First-principles data

PBEsol predicts that the (010) surface of Ga3Al2N2Sb3 in Cm (5.7 Å film) has an ionization energy of 4.97 eV.
r2SCAN+rVV10 predicts that a 2D sheet of Cu2MoSe4 in P-42m (number of layers: 1) has an ionization energy of 5.45 eV.
HSE06 predicts that the (11-20) surface of Ga4BP5 in R3m (7.4 Å film) has an ionization energy of 5.82 eV.
r2SCAN+rVV10 gives the (100) surface of AgNiO2 in C2/m (10.4 Å film) an ionization energy of 5.39 eV.
r2SCAN predicts that a sheet of WMoVSe6 in Cm (1 layer) has an ionization energy of 5.51 eV.
r2SCAN predicts that the (100) surface of Na3CoO2 in P42/mnm (4.6 Å film) has an ionization energy of 2.27 eV.
BEEF-vdW gives the (100) surface of Cd2Hg2ZnTe5 in I-4m2 (4.5 Å film) an ionization energy of 5.33 eV.
AM05 predicts that the (010) surface of Rb2TiBr4I2 in C2/m (7.5-Å-thick slab) has an ionization energy of 5.81 eV.
HSE06 gives the (10-10) surface of silver aluminate (AgAlO2) in P6_3/mmc (12.5-Å-thick slab) an ionization energy of 5.87 eV.
LDA predicts that a 2D sheet of 4H-silver iodide (number of layers: 1) has an ionization energy of 5.85 eV.
r2SCAN gives the (100) surface of AgZn2BO4 in I-42m (11.8 Å film) an ionization energy of 6.63 eV.
HISS predicts that a sheet of Sn3ZnO4 in Amm2 (2 layers) (remark: doubtful) has an ionization energy of 4.77 eV.
HSE06 gives the (11-20) surface of rubidium hexafluorobromate (RbBrF6) in R-3m (7.8-Å-thick slab) an ionization energy of 9.07 eV.
HSE06+D3 gives a 2D sheet of YFBr2 in Immm (3-layer) an ionization energy of 8.31 eV.
HSE06 predicts that the (010) surface of Ti2N2O in Cmc2_1 (6.0-Å-thick slab) has an ionization energy of 5.57 eV.
HSE12 predicts that a 2D sheet of magnesium telluride (MgTe) in R-3m (number of layers: 1) has an ionization energy of 6.69 eV.